DFT results

| crystal | case | functional | remark | energy of the transition state relative to the neutral dangling bond alone and HCl in the gas [eV] |
|---|---|---|---|---|
| unsaturated bond on a Ga atom bonded to three N atoms, close to the interface of SiO₂ on the polar faces of Al₀.₂₅Ga₀.₇₅N | 0.6 Å into the Al0.25Ga0.75N from interface 1, the metal face, (0001), of Al0.25Ga0.75N against SiO2, total charge 0, reaction: Ga• + HCl → Ga-Cl + H | hybrid DFT (HSE06) | one path at one site in one model; the released atom ends up bonded, not free; an end point may not be fully relaxed; may include a change elsewhere in the stack; more than one step, with one saddle converged; not checked against measurements | 0.97 |